| compound | system | theory | remark | shortest adsorbate–surface Cl–Ru distance [Å] | longest Cl–Ru bond length to the surface [Å] | height above the topmost non-hydrogen atom of the adsorbate-free surface [Å] |
|---|---|---|---|---|---|---|
| clean Ru(0001) surface | Cl atom (bonded to 3 Ru of the surface; one of 2 alike) of the adsorbed product of the step MoO2Cl* → MoO2* + Cl* (earlier: MoO2Cl2 dissociates at its bond to Cl), coverage 0.99 per nm² | r2SCAN+rVV10 | the product may have lower forms | 2.43 | 2.49 | 1.9 |